First-principles data

At the r2SCAN+rVV10 level, C₁₃H₁₁CuNO₄ (space group Cc, #9) shows a modulus of the copper nuclear quadrupole coupling e²Qq/h of 36.1 MHz and a highest pure quadrupole resonance frequency of copper of 18.4 MHz.